hexagonal RbBC (space group P6$_3$/mmc, #194); DFT (LDA) (remark: doubtful: it includes the strain energy of another functional's geometry); heat of formation 0.33 eV atom⁻¹